Simulation summary

## trigonal Ga2In2SSe3 [P3m1, trigonal], Li(i)⁰, relative to the pure elements, supercell of 32 atoms
PET-OMat-S (machine-learned potential) results
remark: doubtful: it includes the strain energy of another functional's geometry
defect formation energy: -1.00 eV

## tetragonal N3Ti2Zr [I4/mmm, tetragonal]
MACE-MPA-0 (machine-learned potential) results
cell volume per atom: 10.7 Å³ per atom